First-principles data

alpha-quartz GeO2 (space group P3121), interstitial H next to interstitial H, charge +1, spin 1/2, about C1 symmetry, nucleus: Ge with 4 O at 1.74 to 2.19 Å, with the most spin by HSE06 hybrid DFT (remark: this charge is never the stable one) => ⁷³Ge quadrupolar coupling constant -63.5 MHz, EFG asymmetry (Vxx − Vyy)/Vzz 0.61, Voronoi spin population of the atom 0.471 electrons, integrated s spin density inside the atomic PAW sphere 0.248 electrons, site-projected net spin of p character (PAW sphere) 0.120 electrons, d contribution to the site's PAW-sphere spin magnetisation 0.010 electrons